[rev-vdW-DF2//r2SCAN+rVV10] adsorbate-free GaAs(001)-β2(2×4), neutral Se atom on As's site, cell cross-section 2.55 nm² parallel to the surface (remark: r2SCAN+rVV10 missed its lab check; the reference has a trapped carrier, so it depends on that one's depth): E_seg, 7th atomic layer → surface layer, negative if favorable = -0.43 eV, ΔE_seg(7→5), negative = favourable = -0.18 eV
[LAK on r2SCAN geometries] amorphous In-Ga-Zn-O (In:Ga:Zn = 4:1:1), O atom (bonded to 2 In and 1 Zn; to 3 In and 1 Zn without the defect; 3.88 Å from the defect) at interstitial H (charge -1; as a hydroxyl; nearest metals Zn at 2.4 Å, In at 2.6 Å, In at 2.7 Å, In at 3.0 Å and In at 3.3 Å) (remark: such values missed their lab check; a learned potential made the glass; metals trap two of the electrons, and in HSE06 such forms are almost never as stable as charge +1; includes a lasting rearrangement of the glass; the sign means little, as η is near 1): C_Q (e²qQ/h) of ¹⁷O = -4.03 MHz
[PBE0-D3(BJ)/SMD//B3LYP-D4] the aqueous reaction S(O)2(OH)(OOH) + Ge(OH)3(SiH3) → H2SO4 + Ge(OH)3(OSiH3), undissociated molecules at 1 mol/L in pure water, no explicit solvent (remark: checked against only a few measurements): free energy of reaction ΔGr (T = 25 °C) = -447.0 kJ mol⁻¹
[r²SCAN] amorphous InGaO_x (In/Ga = 1/1), Ga atom (bonded to 4 O; to 5 O without the defect; 2.19 Å from the defect) at an O vacancy (charge +2; the missing O was bonded to 3 Ga; nearest metals Ga at 2.0 Å, Ga at 2.2 Å, Ga at 2.3 Å, Ga at 3.2 Å and In at 3.5 Å) (remark: such values missed their lab check; a learned potential made the glass): ⁷¹Ga QCC (C_Q) = 12.7 MHz, asymmetry parameter η of the electric field gradient tensor = 0.69
[r²SCAN] bromellite (beryllia), V_Be–H_i center, C1 geometry, q = 0: H–O bond length at the defect = 0.987 Å, H···O distance from the defect H atom to the nearest acceptor it points toward = 2.037 Å, net spin magnetic moment = 1 μ_B
[r²SCAN] amorphous In-Ga-Zn-O (In:Ga:Zn = 1:3:6), In atom (bonded to 5 O; 3.17 Å from the defect) at an O vacancy holding two H (charge +2; as one H on metal and a hydroxyl; the missing O was bonded to 3 In and 1 Zn; nearest metals In at 2.2 Å, In at 2.4 Å, Zn at 2.5 Å, In at 3.1 Å and In at 3.2 Å) (remark: such values missed their lab check, which had only other elements; a learned potential made the glass): ¹¹⁵In quadrupole coupling C_Q (eQV_zz/h) = -131 MHz, asymmetry parameter η of the electric field gradient tensor = 0.07
[transition-state theory on HSE06-D3(BJ)//r2SCAN+rVV10] α-cristobalite SiO2(101) with 4.9 single silanols per nm², reaction O-SiCl3* + H2 → O-SiHCl2* + HCl (co-reactant's ligand exchange; following O-H* + SiCl4 → O-SiCl3* + HCl; the grafted Si is bonded to one O of the surface), 1.63 nm² cell (remark: r2SCAN+rVV10 missed its lab check on barriers): decadic logarithm of the rate of passage over the barrier (s⁻¹ per empty site) starting from gas at 1 Torr and 100 °C = -25.4, decadic logarithm of the rate of passage over the barrier (s⁻¹ per empty site) starting from gas at 1 Torr and 200 °C = -19.2, decadic logarithm of the rate of passage over the barrier (s⁻¹ per empty site) starting from gas at 1 Torr and 300 °C = -15.1, decadic logarithm of the rate of passage over the barrier (s⁻¹ per empty site) starting from gas at 1 Torr and 400 °C = -12.2
[RPBE ΔSCF on r2SCAN+rVV10 geometries] bare (0001)-oriented cobalt surface, Si atom (in Cl3Si; bonded to 3 Cl, and to 3 Co of the surface) of the adsorbed product of the step SiCl4 → SiCl3* + Cl*, coverage = 1.19/nm2 (remark: not checked against measurements; the product may have lower forms): EB(Si 2p3/2) + Φ(adsorbate-free surface) − EB(Si 2p3/2 of Si bonded to 4 Cl in gas-phase SiCl4) = -3.86 eV